Simulation summary

With r2SCAN meta-GGA, we obtain for MgCd2ZnTe4 (I-4, #82) a density of 5.16 g/cm³, an energy above competing phases of 7 meV/atom and a cohesive energy of 2.48 eV/atom. With r2SCAN meta-GGA, we obtain for Sr2AgTaO6 (P2_1/m, #11) a density of 6.74 g/cm³, an energy above competing phases of 61 meV/atom and a cohesive energy of 5.60 eV/atom. With r2SCAN meta-GGA, we obtain for Y2Si (Cmcm, #63) a density of 4.36 g/cm³, an energy above competing phases of 80 meV/atom, a cohesive energy of 4.93 eV/atom and a states at Fermi level of 0.27 per eV per atom. With r²SCAN+rVV10, we obtain for Sr3AlSb3 (Cmce) a density of 4.56 g/cm³, an energy above competing phases of -25 meV/atom and a cohesive energy of 3.63 eV/atom. Experimentally, it has a density of 4.58 g/cm³ (orthorhombic, X-ray density). Calculations on Pd4Ag3 (Immm, #71) with r2SCAN meta-GGA yield a density of 11.23 g/cm³, an energy above competing phases of 13 meV/atom, a cohesive energy of 3.63 eV/atom and a states at Fermi level of 0.52 per eV per atom. With r²SCAN+rVV10, we obtain for ReAlGe (I4mm, #107) a density of 11.20 g/cm³, an energy above competing phases of -42 meV/atom and a cohesive energy of 5.54 eV/atom. Calculations on In3Te2Se2 (R-3m, #166) with r²SCAN+rVV10 yield a density of 6.38 g/cm³, an energy above competing phases of 47 meV/atom, a cohesive energy of 3.12 eV/atom and a states at Fermi level of 0.16 per eV per atom. Calculations on distrontium rhodate (I4/mmm, #139) with r2SCAN meta-GGA yield a density of 5.94 g/cm³, an energy above competing phases of 12 meV/atom, a cohesive energy of 5.12 eV/atom and a states at Fermi level of 0.30 per eV per atom. With r²SCAN+rVV10, we obtain for In8Se (I4/mmm, #139) a density of 7.14 g/cm³, an energy above competing phases of 91 meV/atom, a cohesive energy of 2.71 eV/atom and a states at Fermi level of 0.43 per eV per atom. Calculations on InSn2S4 (R-3m, #166) with r2SCAN meta-GGA yield a density of 4.77 g/cm³, an energy above competing phases of 85 meV/atom, a cohesive energy of 3.47 eV/atom and a states at Fermi level of 0.39 per eV per atom. With r²SCAN+rVV10, we obtain for praseodymium vanadate (I4_1/amd, #141) a density of 4.82 g/cm³ and an energy above competing phases of -233 meV/atom. Experimentally, it has a density of 4820 kg/m³. Calculations on SnP2Se6 (R3, #146) with r²SCAN+rVV10 yield a density of 4.64 g/cm³, an energy above competing phases of -49 meV/atom and a cohesive energy of 3.21 eV/atom. Calculations on MnCo3Ge2 (P-3m1, #164) with r2SCAN meta-GGA yield a density of 8.91 g/cm³, an energy above competing phases of 30 meV/atom, a cohesive energy of 4.37 eV/atom and a states at Fermi level of 0.28 per eV per atom. Calculations on Cu2HgSiTeS3 (Cm) with r2SCAN meta-GGA yield a density of 5.66 g/cm³, an energy above competing phases of 91 meV/atom and a cohesive energy of 3.38 eV/atom. With r2SCAN meta-GGA, we obtain for Sr3Ge2O7 (I4/mmm) a density of 5.93 g/cm³, an energy above competing phases of 76 meV/atom and a cohesive energy of 5.33 eV/atom. With r2SCAN meta-GGA, we obtain for Ca2PCl (R-3m, #166) a density of 2.40 g/cm³ and a cohesive energy of 4.15 eV/atom. Calculations on BaGaGe2As3 (Pnma, #62) with r²SCAN+rVV10 yield a density of 5.64 g/cm³, an energy above competing phases of 30 meV/atom and a cohesive energy of 3.77 eV/atom. Calculations on BiMgO3 (R3, #146) with r2SCAN meta-GGA yield a density of 7.41 g/cm³, an energy above competing phases of 76 meV/atom and a cohesive energy of 4.28 eV/atom. Calculations on Nb5Al2C3 (R-3m) with r2SCAN meta-GGA yield a density of 6.63 g/cm³, an energy above competing phases of -1 meV/atom, a cohesive energy of 6.84 eV/atom and a states at Fermi level of 0.29 per eV per atom. With r2SCAN meta-GGA, we obtain for DyWB4 (Pbam, #55) a density of 10.21 g/cm³ and an energy above competing phases of -46 meV/atom. With DFT (PBEsol), we obtain for L11 NiCu (R-3m, #166) a density of 9.44 g/cm³, an energy above competing phases of 11 meV/atom and a states at Fermi level of 0.78 per eV per atom. Calculations on CaPdGa (Pnma, #62) with r2SCAN meta-GGA yield a density of 5.96 g/cm³, an energy above competing phases of -2 meV/atom, a cohesive energy of 3.78 eV/atom and a states at Fermi level of 0.57 per eV per atom. With r²SCAN+rVV10, we obtain for Sc2TlC (P6_3/mmc, #194) a density of 6.90 g/cm³, an energy above competing phases of -3 meV/atom, a cohesive energy of 5.28 eV/atom and a states at Fermi level of 0.24 per eV per atom. Calculations on Cu2MgO3 (Cmmm, #65) with r²SCAN+U yield a density of 5.32 g/cm³ and an energy above competing phases of 251 meV/atom. Calculations on Y2GeAs (Cmcm, #63) with r2SCAN meta-GGA yield a density of 5.65 g/cm³, an energy above competing phases of 18 meV/atom, a cohesive energy of 5.13 eV/atom and a states at Fermi level of 0.32 per eV per atom. Calculations on Sr3Cu2Si3 (Amm2, #38) with r2SCAN meta-GGA yield a density of 3.79 g/cm³, an energy above competing phases of 142 meV/atom, a cohesive energy of 3.71 eV/atom and a states at Fermi level of 0.42 per eV per atom. With r2SCAN meta-GGA, we obtain for RaNb7O9 (P4/mmm) a density of 7.63 g/cm³, an energy above competing phases of -1 meV/atom, a cohesive energy of 6.73 eV/atom and a states at Fermi level of 0.20 per eV per atom. Calculations on Ti4CO5 (C2/m, #12) with r2SCAN meta-GGA yield a density of 4.34 g/cm³, an energy above competing phases of 51 meV/atom, a cohesive energy of 6.81 eV/atom and a states at Fermi level of 0.39 per eV per atom. With r2SCAN meta-GGA, we obtain for Hf3Ti2Al3 (P63/mcm) a density of 7.91 g/cm³, an energy above competing phases of 14 meV/atom, a cohesive energy of 5.29 eV/atom and a states at Fermi level of 0.86 per eV per atom. Calculations on Cu3Sn (P6_3/mmc, #194) with r2SCAN meta-GGA yield a density of 9.15 g/cm³, an energy above competing phases of 26 meV/atom, a cohesive energy of 3.71 eV/atom and a states at Fermi level of 0.24 per eV per atom. Experimentally, Cu3Sn (phase not stated) has a density of 8.9 g/cm³ (298 K). With rev-vdW-DF2, we obtain for BaGaGe (P63/mmc) a density of 5.56 g/cm³, an energy above competing phases of -10 meV/atom and a states at Fermi level of 0.52 per eV per atom. Calculations on Cs2Th3Te6 (C2/m, #12) with r²SCAN+rVV10 yield a density of 6.06 g/cm³, an energy above competing phases of 40 meV/atom, a cohesive energy of 4.61 eV/atom and a states at Fermi level of 0.64 per eV per atom.